Computed values

1. monoclinic K2BeO2 (potassium beryllium oxide) (P2_1/c): r²SCAN number of 3p electrons per potassium atom in filled states 5.9, normalized first moment of the occupied K 3p projected density of states about the VBM -12.81 eV, number of 2p electrons per oxygen atom in filled states 5.2, normalized first moment of the occupied O 2p projected density of states about the VBM -1.53 eV
2. rhombohedral La4ZnIn2 intermetallic (R-3m): r²SCAN number of 5d electrons per lanthanum atom in filled states 2.2, mean energy of the filled lanthanum 5d states measured from the Fermi level -1.37 eV, number of 4f electrons per lanthanum atom in filled states 0.1, mean energy of the filled lanthanum 4f states measured from the Fermi level -0.83 eV, number of 3d electrons per zinc atom in filled states 10, mean energy of the filled zinc 3d states measured from the Fermi level -7.24 eV
3. SrAu10Al2 (Fmmm): r²SCAN number of 5d electrons per gold atom in filled states 9.7, mean energy of the filled gold 5d states measured from the Fermi level -4.73 eV, number of 3p electrons per aluminum atom in filled states 2.6, mean energy of the filled aluminum 3p states measured from the Fermi level -4.67 eV
4. Mo2TcSe4 (P-1): r²SCAN number of 4d electrons per molybdenum atom in filled states 5.1, mean energy of the filled molybdenum 4d states measured from the Fermi level -2.73 eV, number of 4d electrons per technetium atom in filled states 5.9, mean energy of the filled technetium 4d states measured from the Fermi level -2.51 eV, number of 4p electrons per selenium atom in filled states 4.3, mean energy of the filled selenium 4p states measured from the Fermi level -3.14 eV
5. YFe3Si2 (P63/mmc): r²SCAN number of 4d electrons per yttrium atom in filled states 2.2, mean energy of the filled yttrium 4d states measured from the Fermi level -2.35 eV, number of 3d electrons per iron atom in filled states 6.9, mean energy of the filled iron 3d states measured from the Fermi level -2.55 eV, number of 3p electrons per silicon atom in filled states 3.2, mean energy of the filled silicon 3p states measured from the Fermi level -3.60 eV
6. orthorhombic CuZn3 intermetallic (Cmcm): r²SCAN number of 3d electrons per copper atom in filled states 9.8, mean energy of the filled copper 3d states measured from the Fermi level -3.36 eV, number of 3d electrons per zinc atom in filled states 10, mean energy of the filled zinc 3d states measured from the Fermi level -7.94 eV
7. tetragonal KEu4F10 (potassium europium fluoride) (I4/m): r²SCAN number of 2p electrons per fluorine atom in filled states 5.6, mean energy of the filled fluorine 2p states measured from the Fermi level -6.72 eV
8. orthorhombic YZr2RhPt2Zn3 (Amm2): r²SCAN number of 5d electrons per platinum atom in filled states 9.0, mean energy of the filled platinum 5d states measured from the Fermi level -3.96 eV, number of 3d electrons per zinc atom in filled states 9.9, mean energy of the filled zinc 3d states measured from the Fermi level -7.26 eV